- [1-10] symmetric tilt grain boundary Σ17(334) of body-centred cubic Fe: r2SCAN meta-GGA (remark: r2SCAN probably overstates its magnetism) shortest Fe-Fe distance 2.23 Å